reactant complex for gas-phase abstraction from Al(CH3)2Cl by SiCl3 to give Al(CH3)2 and SiCl4, total electron spin 1/2 by ωB97M-V//ωB97X-D3(BJ) (remark: not checked against measurements) -> ΔH(298 K) relative to separated reactants -35.5 kJ/mol
reactant complex of the gas-phase abstraction Ru(PhEt)(chd) + OH → Ru(cyclo[C(CH2CH2)CHCHCHCHCH])(chd) + H2O, doublet; PhEt: ethylbenzene, chd: 1,3-cyclohexadiene by ωB97M-V//ωB97X-D3(BJ) (remark: not checked against measurements) -> ΔH(298 K) relative to separated reactants -132.4 kJ/mol
the reactant complex of the gas-phase ligand exchange Pt(CH3)2(CO)2 + AlCl3 → Pt(CH3)Cl(CO)2 + Al(CH3)Cl2, singlet by r2SCAN-D4//ωB97X-D3(BJ) (remark: not checked against measurements) -> ΔH(298 K) relative to separated reactants -66.3 kJ/mol
the product complex of the gas-phase abstraction TaBr5 + SiCl3 → TaBr4 + SiBrCl3, doublet by PW6B95-D3(BJ)//ωB97X-D3(BJ) (remark: not checked against measurements; strong spin-orbit coupling is left out) -> ΔH(298 K) relative to separated reactants -96.0 kJ/mol
product complex of the gas-phase protolysis Pt(MeCp)(CH3)3 + CH3OH → Pt(CH3O)(CH3)3 + MeCpH, singlet; MeCpH: 1-methylcyclopentadiene by PW6B95-D3(BJ)//ωB97X-D3(BJ) (remark: not checked against measurements) -> ΔH(298 K) relative to separated reactants 73.9 kJ/mol
the reactant complex of the gas-phase ligand exchange SiH(N(CH3)2)3 + Al(CH3)3 → Si(CH3)(N(CH3)2)3 + AlH(CH3)2, singlet by PW6B95-D3(BJ)//ωB97X-D3(BJ) (remark: not checked against measurements) -> ΔH(298 K) relative to separated reactants -85.0 kJ/mol
reactant complex of the gas-phase abstraction Ir(EtCp)(chd) + OH → Ir(cyclo[CH2CHCHCHCHCH])(EtCp) + H2O, doublet; chd: 1,3-cyclohexadiene by PW6B95-D3(BJ)//ωB97X-D3(BJ) (remark: not checked against measurements) -> ΔH(298 K) relative to separated reactants -112.0 kJ/mol
exit-channel complex of the gas-phase MoO2Br2 + Si(NH2)3 → MoO2Br + SiBr(NH2)3 reaction, doublet; second reactant: a molecular model of a K centre, which is a threefold Si with an unpaired electron; surface modeled: silicon nitride by r2SCAN-D4//ωB97X-D3(BJ) (remark: not checked against measurements) -> ΔH(298 K) relative to separated reactants -192.2 kJ/mol
product complex for the gas-phase ligand-exchange reaction Ga(CH3)3 + SiH2Cl2 → Ga(CH3)2Cl + SiH2ClCH3, total electron spin 0 by ωB97M-V//ωB97X-D3(BJ) (remark: not checked against measurements) -> ΔH(298 K) relative to separated reactants -95.6 kJ/mol
product complex of the gas-phase ligand exchange Mo(CH2CHCH2)Cp(CO)2 + AlH3 → MoHCp(CO)2 + AlH2(CH2CHCH2), total electron spin 0 by PW6B95-D3(BJ)//ωB97X-D3(BJ) (remark: not checked against measurements) -> ΔH(298 K) relative to separated reactants -110.0 kJ/mol
product complex for the gas-phase ligand-exchange reaction HfF4 + Al(CH3)3 → Hf(CH3)F3 + Al(CH3)2F, total electron spin 0 by PW6B95-D3(BJ)//ωB97X-D3(BJ) (remark: not checked against measurements) -> ΔH(298 K) relative to separated reactants -138.8 kJ/mol
reactant complex of the gas-phase protolysis Cu(iPr-amd) + HCOOH → Cu(HCOO) + HiPr-amd, singlet; HiPr-amd: N,N'-diisopropylacetamidine, iPr-amd: N,N'-diisopropylacetamidinate by PBE0-D3(BJ)//ωB97X-D3(BJ) (remark: not checked against measurements) -> ΔH(298 K) relative to separated reactants -74.2 kJ/mol
the reactant complex of the gas-phase oxidative addition Ru(cymene) + HI → RuH(cymene)I, triplet; cymene: p-cymene by r2SCAN-D4//ωB97X-D3(BJ) (ωB97X-V for some structures) (remark: not checked against measurements) -> ΔH(298 K) relative to separated reactants -93.2 kJ/mol
the reactant complex of the gas-phase ligand exchange CuI + SiH3N(CH3)2 → Cu(N(CH3)2) + SiH3I, singlet by PW6B95-D3(BJ)//ωB97X-D3(BJ) (remark: not checked against measurements) -> ΔH(298 K) relative to separated reactants -132.7 kJ/mol
reactant complex of the gas-phase reaction HfCp2Cl2 + SiH3OH → Hf(OSiH3)Cp2Cl + HCl, singlet; second reactant: a molecular model of a lone silanol, in its smallest model; surface modeled: silica by ωB97M-V//ωB97X-D3(BJ) (remark: not checked against measurements) -> ΔH(298 K) relative to separated reactants -28.4 kJ/mol
pre-reactive complex for gas-phase ligand exchange between RhCl(CO)2 and SiH(CH3)3 to form RhH(CO)2 and SiCl(CH3)3, total electron spin 0 by PBE0-D3(BJ)//ωB97X-D3(BJ) (remark: not checked against measurements) -> ΔH(298 K) relative to separated reactants -99.2 kJ/mol
the reactant complex of the gas-phase silylation ScCl3 + SiHCl3 → Sc(SiCl3)Cl2 + HCl, singlet by r2SCAN-D4//ωB97X-D3(BJ) (remark: not checked against measurements) -> ΔH(298 K) relative to separated reactants -57.4 kJ/mol
the product complex of the gas-phase ligand exchange IrF6 + AlH(CH3)2 → IrHF5 + Al(CH3)2F, quartet by r2SCAN-D4//ωB97X-D3(BJ) (remark: not checked against measurements; strong spin-orbit coupling is left out) -> ΔH(298 K) relative to separated reactants -452.4 kJ/mol
reactant complex of the gas-phase oxidative addition Pt(CH3)2(cod) + HCl → PtH(CH3)2(cod)Cl, singlet; cod: 1,5-cyclooctadiene by PW6B95-D3(BJ)//ωB97X-D3(BJ) (remark: not checked against measurements) -> ΔH(298 K) relative to separated reactants -26.6 kJ/mol
the product complex of the gas-phase reaction HN(CH3)2 + Si(OH)3(Si(OH)3) → SiH(OH)3 + Si(OH)3(N(CH3)2), singlet; second reactant: a molecular model of an oxygen vacancy, which is an Si-Si bond; surface modeled: silica by PBE0-D3(BJ)//ωB97X-D3(BJ) (remark: not checked against measurements) -> ΔH(298 K) relative to separated reactants -132.3 kJ/mol
the reactant complex of the gas-phase addition MoO2F2 + CH3OH → MoO(CH3O)(OH)F2, singlet by ωB97M-V//ωB97X-D3(BJ) (remark: not checked against measurements) -> ΔH(298 K) relative to separated reactants -60.8 kJ/mol
reactant complex for gas-phase abstraction from Al(CH3)3 by CH3 to give Al(CH2)(CH3)2 and CH4, total electron spin 1/2 by PW6B95-D3(BJ)//ωB97X-D3(BJ) (remark: not checked against measurements) -> ΔH(298 K) relative to separated reactants -27.5 kJ/mol
the reactant complex of the gas-phase ligand exchange RhCl(CO)2 + SiH2I2 → RhI(CO)2 + SiH2ClI, singlet by ωB97M-V//ωB97X-D3(BJ) (remark: not checked against measurements) -> ΔH(298 K) relative to separated reactants -92.3 kJ/mol
reactant complex of the gas-phase ligand exchange IrCp(CO)2 + AlH3 → IrH(CO)2 + AlH2Cp, total electron spin 0 by PW6B95-D3(BJ)//ωB97X-D3(BJ) (remark: not checked against measurements) -> ΔH(298 K) relative to separated reactants -79.4 kJ/mol
reactant complex of the gas-phase ligand exchange Al(CH3CH(CH3)O)(CH3)2 + AlH3 → AlH(CH3CH(CH3)O)(CH3) + AlH2(CH3), total electron spin 0 by ωB97M-V//ωB97X-D3(BJ) (remark: not checked against measurements) -> ΔH(298 K) relative to separated reactants -188.3 kJ/mol
reactant complex of the gas-phase abstraction Ru(cymene)(tmm) + H → Ru(cyclo[C(C(CH3)2)CHCHC(CH3)CHCH])(tmm) + H2, doublet; cymene: p-cymene, tmm: trimethylenemethane by PBE0-D3(BJ)//ωB97X-D3(BJ) (remark: not checked against measurements) -> ΔH(298 K) relative to separated reactants 0.4 kJ/mol
reactant complex of the gas-phase abstraction Ni(dmap)2 + H → Ni(CH3N(CH3)CH2C(CH3)O)(dmap) + H2, doublet; dmap: 1-dimethylamino-2-propoxide by PW6B95-D3(BJ)//ωB97X-D3(BJ) (remark: not checked against measurements) -> ΔH(298 K) relative to separated reactants -82.7 kJ/mol
the reactant complex of the gas-phase reaction Mo(cyclo[CH2CHCHCHCHCHCH])(CO)2 + C6H5OH → MoH(cyclo[CH2CHCHCHCHCHCH])(OC6H5)(CO)2, singlet; second reactant: a molecular model of a phenolic hydroxyl; surface modeled: an oxidised carbon mask, or a resist by r2SCAN-D4//ωB97X-D3(BJ) (remark: not checked against measurements) -> ΔH(298 K) relative to separated reactants -83.2 kJ/mol
reactant complex of the gas-phase oxidative addition Rh(C2H4)(acac) + H2O → RhH(C2H4)(acac)(OH), singlet; acac: acetylacetonate by r2SCAN-D4//ωB97X-D3(BJ) (remark: not checked against measurements) -> ΔH(298 K) relative to separated reactants -98.4 kJ/mol
reactant complex of the gas-phase abstraction Ir(EtCp)(chd) + H → Ir(cyclo[C(CHCH3)CHCHCHCH])(chd) + H2, doublet; chd: 1,3-cyclohexadiene by PBE0-D3(BJ)//ωB97X-D3(BJ) (remark: not checked against measurements) -> ΔH(298 K) relative to separated reactants -2.3 kJ/mol
intermediate in the oxidative addition reaction RhCl(CO)2 + SiH4 → RhH(SiH3)Cl(CO)2 in the gas phase, on the singlet surface, new bonds made with the old ones still present by PBE0-D3(BJ)//ωB97X-D3(BJ) (remark: not checked against measurements) -> ΔH(298 K) relative to separated reactants -75.8 kJ/mol
product complex for the gas-phase ligand-exchange reaction Rh(CH2CHCH2)3 + SiH2I2 → Rh(CH2CHCH2)2I + SiH2ICH2CHCH2, total electron spin 0 by PBE0-D3(BJ)//ωB97X-D3(BJ) (remark: not checked against measurements) -> ΔH(298 K) relative to separated reactants -62.7 kJ/mol